| Crystal | System | Method | Remark | E_B(Hf 4f7/2) (adsorbate-free surface E_vac = 0, calibrated to one experimental line) [eV] |
|---|---|---|---|---|
| bare (1̄11) surface of monoclinic HfO₂ | surface Hf atom (bonded to 6 O, and to As of the adsorbate; 1.1 Å below the adsorbate-free surface's top heavy atom) beside intact adsorbed AsH3, coverage 0.76 × 10¹⁴ cm⁻² | r2SCAN ΔSCF on r2SCAN+rVV10 geometries | its lab check passed, but had no case like this; its calibration, in a metal, may not carry over; less sure for a transition metal in a compound | 21.76 |